Simulation summary

Q: What does r2SCAN+rVV10 give for InTlCl2 (space group No. 51)?
A: The DOS effective mass of electrons mde is 0.80 m0, the lightest principal electron mass is 0.30 m0, the largest principal value of the conduction-band effective mass tensor is 0.39 m0, the CB to CB+1 separation ΔE at the CBM k-point is 0.49 eV, the m*_DOS,h is 0.49 m0 and the effective hole mass mh* along the direction of smallest mass is 0.20 m0.

Task: estimate the r2SCAN result for Mg5Sb2Te2 (space group No. 166).
Answer: DOS effective mass of electrons mde 0.87 m0, smallest principal electron effective mass from r2SCAN 0.25 m0, maximum eigenvalue of the r2SCAN electron effective mass tensor 0.44 m0, CB to CB+1 separation ΔE at the CBM k-point 0.78 eV, m*_DOS,h 1.23 m0 and effective hole mass mh* along the direction of smallest mass 0.57 m0

Q: What does r2SCAN+rVV10 give for MnPSe3 (space group R-3)?
A: The DOS effective mass of electrons mde is 4.21 m0, the lightest principal electron mass is 0.73 m0, the CB to CB+1 separation ΔE at the CBM k-point is 0.41 eV, the m*_DOS,h is 7.34 m0, the effective hole mass mh* along the direction of smallest mass is 1.89 m0 and the hole effective mass in the heaviest direction is 3.86 m0.

Q: What does r2SCAN+rVV10 give for chromium sulfide bromide (space group No. 109)?
A: The DOS effective mass of electrons mde is 1.43 m0, the lightest principal electron mass is 0.75 m0, the largest principal value of the conduction-band effective mass tensor is 1.33 m0, the CB to CB+1 separation ΔE at the CBM k-point is 0.04 eV, the m*_DOS,h is 5.45 m0 and the effective hole mass mh* along the direction of smallest mass is 1.23 m0.

Task: estimate the r2SCAN result for silver selenite (space group No. 157).
Answer: DOS effective mass of electrons mde 1.40 m0, lightest principal electron mass 0.46 m0, largest principal value of the conduction-band effective mass tensor 4.30 m0, CB to CB+1 separation ΔE at the CBM k-point 3.18 eV, m*_DOS of holes (r2SCAN) 6.95 m0 and effective hole mass mh* along the direction of smallest mass 0.89 m0

Task: estimate the r2SCAN result for BeGeO3 (space group No. 12).
Answer: DOS effective mass of electrons mde 0.41 m0, lightest principal electron mass 0.35 m0, largest principal value of the conduction-band effective mass tensor 0.50 m0, CB to CB+1 separation ΔE at the CBM k-point 1.88 eV, m*_DOS,h 13.01 m0 and effective hole mass mh* along the direction of smallest mass 0.77 m0

Q: What does r2SCAN+rVV10 give for LiSbS2 (space group No. 15)?
A: The DOS effective mass of electrons mde is 0.85 m0, the lightest principal electron mass is 0.12 m0, the largest principal value of the conduction-band effective mass tensor is 1.95 m0, the CB to CB+1 separation ΔE at the CBM k-point is 0.21 eV, the m*_DOS,h is 0.24 m0 and the effective hole mass mh* along the direction of smallest mass is 0.13 m0.

Q: What does r2SCAN+rVV10 give for HfZrSeS5 (space group Pm)?
A: The DOS effective mass of electrons mde is 2.80 m0, the lightest principal electron mass is 0.08 m0, the CB to CB+1 separation ΔE at the CBM k-point is 0.70 eV, the m*_DOS,h is 3.57 m0, the effective hole mass mh* along the direction of smallest mass is 0.61 m0 and the hole effective mass in the heaviest direction is 17.49 m0.

Q: What does r2SCAN+rVV10 give for sodium hydrosulfide (space group No. 11)?
A: The DOS effective mass of electrons mde is 0.76 m0, the lightest principal electron mass is 0.43 m0, the largest principal value of the conduction-band effective mass tensor is 1.04 m0, the CB to CB+1 separation ΔE at the CBM k-point is 0.61 eV, the m*_DOS,h is 3.11 m0 and the effective hole mass mh* along the direction of smallest mass is 0.79 m0.

Q: What does r2SCAN+D4 give for Ga6P5SCl (space group No. 31)?
A: The DOS effective mass of electrons mde is 1.85 m0, the smallest splitting between the lowest and next conduction bands near the conduction band minimum is 0.00 eV, the lightest principal electron mass is 0.39 m0, the largest principal value of the conduction-band effective mass tensor is 41.23 m0, the CB to CB+1 separation ΔE at the CBM k-point is 0.02 eV and the m*_DOS,h is 0.56 m0.

Q: What does r2SCAN give for anti-Ruddlesden-Popper Ba4Sb2O?
A: The DOS effective mass of electrons mde is 0.30 m0, the lightest principal electron mass is 0.20 m0, the largest principal value of the conduction-band effective mass tensor is 0.85 m0, the CB to CB+1 separation ΔE at the CBM k-point is 0.54 eV, the m*_DOS,h is 1.08 m0 and the effective hole mass mh* along the direction of smallest mass is 0.27 m0.

Q: What does r2SCAN+D4 give for CdSb2S3Br2 (space group No. 12)?
A: The DOS effective mass of electrons mde is 0.93 m0, the smallest splitting between the lowest and next conduction bands near the conduction band minimum is 0.32 eV, the lightest principal electron mass is 0.16 m0, the largest principal value of the conduction-band effective mass tensor is 4.01 m0, the CB to CB+1 separation ΔE at the CBM k-point is 0.52 eV and the m*_DOS,h is 3.38 m0.

Q: What does r2SCAN+rVV10 give for GaCrMoSc (space group No. 131)?
A: The DOS effective mass of electrons mde is 2.72 m0, the lightest principal electron mass is 0.89 m0, the largest principal value of the conduction-band effective mass tensor is 1.11 m0, the CB to CB+1 separation ΔE at the CBM k-point is 0.40 eV, the m*_DOS,h is 3.17 m0 and the effective hole mass mh* along the direction of smallest mass is 1.09 m0.

Task: estimate the r2SCAN+D4 result for LuSeI (space group No. 59).
Answer: DOS effective mass of electrons mde 0.81 m0, smallest splitting between the lowest and next conduction bands near the conduction band minimum 0.53 eV, lightest principal electron mass 0.30 m0, largest principal value of the conduction-band effective mass tensor 1.53 m0, CB to CB+1 separation ΔE at the CBM k-point 0.66 eV and m*_DOS,h 0.76 m0

Task: estimate the r2SCAN+rVV10 result for SnPtScLi (space group No. 216).
Answer: DOS effective mass of electrons mde 4.22 m0, lightest principal electron mass 1.45 m0, largest principal value of the conduction-band effective mass tensor 1.45 m0, CB to CB+1 separation ΔE at the CBM k-point 0.87 eV, m*_DOS,h 2.20 m0 and effective hole mass mh* along the direction of smallest mass 0.35 m0

Q: What does r2SCAN+rVV10 give for Hg3As4O12 (space group No. 162)?
A: The DOS effective mass of electrons mde is 0.23 m0, the lightest principal electron mass is 0.18 m0, the largest principal value of the conduction-band effective mass tensor is 0.26 m0, the CB to CB+1 separation ΔE at the CBM k-point is 2.42 eV, the m*_DOS,h is 2.76 m0 and the effective hole mass mh* along the direction of smallest mass is 0.60 m0.